Calculated properties

| crystal | space group | case | theory | result |
|---|---|---|---|---|
| monoclinic AlIn$_{3}$B$_{2}$P$_{6}$ | Cm | - | HSE06@PBE | calculated energy band gap 1.05 eV |
| orthorhombic CdCsClI$_{2}$ | Pmmm | +1% biaxial strain in the (010) plane | DFT (PBE) | cell volume per atom 39.6 Å^3/atom |
| GeSi3 | R3m | - | PW91 | calculated lowest direct bandgap 1.023 eV |
| Mo2S2SeTe | P3m1 | -1% uniaxial strain along [11-20] | PET-MAD-S 1.6+D3(BJ) (machine-learned potential) | E$_{strained}$ − E$_{unstrained}$ 1.059 meV per atom; longitudinal stress in uniaxial tension (+) or compression (−) -1.720 GPa |
| α-Li$_{3}$Sb | - | - | DFT (PBEsol) | lowest optical phonon frequency at Γ (imaginary shown as negative) 54.03 cm⁻¹; average ε$_{∞}$ 8.319 |
| orthorhombic Si$_{2}$CSn | Pmm2 | at 10 GPa | revTPSS | DOS near E$_{F}$ (about ±0.2 eV) 0.228 states/eV per atom; Fermi velocity averaged over the Fermi surface 8.722 10⁵ m/s |
| hexagonal MoSSe | P$\bar{6}$m2 | +1.6% biaxial strain in the (0001) plane, other dimensions held | PBE+D3(BJ) | E$_{strained}$ − E$_{unstrained}$ 6.896 meV per atom; mean in-plane stress (negative in compression) 3.835 GPa |
| tetragonal Sn$_{2}$ZnMgSb$_{4}$ | I$\bar{4}$ | - | DFT (PBEsol) | calculated energy band gap 0.00 eV |